Simulation summary

Within PBEsol on rescaled r²SCAN geometries, cleavage along a (100) plane doped with Be at Mo sites in cubic Mo (Im-3m, #229) (2.52 Be atoms/nm² (1 per 4 primitive surface cells), charge-neutral supercell, cleaved between atomic layers 1.58 Å apart) (remark: the same calculation in r2SCAN missed its lab check; may be of another magnetic state) is found to have a change in relaxed work of separation per Be atom (bulk-to-surface segregation energy, negative if embrittling) of -1.49 eV and a relative shift of the relaxed separation work from the pure-crystal value of -8.6 %.